Calculated properties

With r²SCAN, we obtain for RbBa23Sr8O32 (P4/mmm) (remark: the magnetic order is undecided) a net magnetic moment μ of 0.01 μB per atom.
Calculations on UVC2 (Pnma) with r²SCAN+rVV10 yield a net magnetic moment μ of 0.00 μB per atom.
With r²SCAN, we obtain for Ga7Sb(BF4)8 (I-42m) a net magnetic moment μ of 0.00 μB per atom.
Calculations on Pd7WSe16 (R-3) with r²SCAN+rVV10 yield a net magnetic moment μ of 0.00 μB per atom.